Calculated properties

Q: What does HSEsol give for vacancy-ordered double perovskite Tl2ZrCl6?
A: The net spin moment is 0.00 μ_B/atom.

Q: What does r2SCAN+rVV10 give for anti-CdI2-type Ti2O?
A: The mean atomic volume is 12.0 Å^3/atom.

Q: What does r2SCAN+rVV10 give for Nb3SbTe3 in P63/m, no. 176?
A: The mean atomic volume is 25.6 Å^3/atom.

Q: What does r2SCAN+D4 give for ordered PBr1.5Cl1.5 in P1, no. 1?
A: The formation energy is -0.62 eV/atom.